Simulation summary

crystal  space group  system  functional  QTAIM charge of Y in the ground-state configuration [e]  magnetic moment of the yttrium atom in the minimum-energy configuration [Bohr magnetons]  ΔV_rel (ground state) [Å³]  closest Y-C contact in the lowest-energy structure [Å]
cubic NbC  Fm-3m  vacancy-assisted Y migration, substituting for Nb, as a complex with a vacant Nb site  r²SCAN  1.73  0  4.0  2.34